HSE06 run on ordered Ba0.5Sr0.5SnSe2 (P2/m), silver substitutional on tin (Ag_Sn) (site 1 of 2), 1 in 8 finished: theoretical widest gap in the density of states around EF = 1.611 eV, theoretical E_gap (HOMO-LUMO) = 0.000 eV
HSE06 run on copper bismuth oxide Cu7BiO12 (Im-3), neutral copper monovacancy (V_Cu) (4-fold site), 40-atom cell finished: density of states within about 0.4 eV of the Fermi energy = 0.253 states/eV per atom
r²SCAN run on CuAg2SbSe4 (I-42m) finished: cell volume per atom = 25.8 Å³/atom
HSE12 run on ordered Zr0.5Ti0.5SeTe, 2D slab finished: theoretical E_gap (HOMO-LUMO) = 0.053 eV
HSE06 run on strontium oxide SrO2 (Cmcm), (100) surface plane, 7.7 Å film finished: mean nearest-neighbour (NN) spacing = 1.801 angstrom, vertical distance between the film's topmost and bottommost nuclei = 6.436 angstrom, shortest interatomic contact = 1.475 angstrom
HSE06 run on LaAg2Sn2 intermetallic (I4/mmm), (100) surface plane, 9.0 Å film (remark: doubtful) finished: density of states within about 0.2 eV of the Fermi energy = 0.479 states/eV per atom
mBEEF run on ScVFe4 intermetallic (F-43m), tungsten substitutional on scandium (W_Sc), 1 in 4 (remark: doubtful: it includes the strain energy of another functional's geometry) finished: substitutional energy = 1.77 eV
r²SCAN run on fergusonite LaNbO4 (C2/c), P substituting for O (site 2 of 2), 1 in 16 (remark: doubtful: it includes the strain energy of another functional's geometry) finished: substitutional energy = 7.05 eV
r²SCAN run on SrAu4Zn6 intermetallic (P-6m2), neutral zinc monovacancy (V_Zn) (11-fold site), 33-atom cell finished: mean outward NN displacement Δr around the defect = -0.021 angstrom, greatest distance moved by any host atom = 0.119 angstrom
r²SCAN run on ordered Sn0.5Ge0.5Se (P3m1), lithium substitutional on germanium (Li_Ge) (site 2 of 3), 1 in 9 finished: substitutional energy = -2.00 eV
MS1 run on La2MgSiO6 (R-3), copper substitutional on magnesium (Cu_Mg), 1 in 7 finished: net spin magnetisation per cell = 1 μ_B, maximum site-projected spin moment = 0.699 μ_B
HSE06 run on CoLi2GeS4 (Pc), aluminum substitutional on cobalt (Al_Co), 1 in 4 (remark: doubtful) finished: theoretical widest gap in the density of states around EF = 1.187 eV